Computed values

1. GaFe2Mn2N5 [C2]: r2SCAN heat of formation -0.33 eV atom⁻¹
2. potassium aluminum tetrafluoride (KAlF4) [I4_1/a]: PBE heat of formation -3.33 eV atom⁻¹
3. Hf3N4 [Pnma]: r2SCAN heat of formation -1.80 eV atom⁻¹
4. α′-zirconium molybdate: HSE06 heat of formation -2.39 eV atom⁻¹